* WSi2 (I4/mmm), randomly placed interstitial H atoms, 5.8 per 100 lattice sites: PBEsol shortest distance from H to the nearest H 2.03 Å, shortest distance from H to the nearest W 1.84 Å, shortest distance from H to the nearest Si 1.71 Å, shortest distance from W to the nearest W 3.18 Å, shortest distance from W to the nearest Si 2.47 Å, shortest distance from Si to the nearest Si 2.45 Å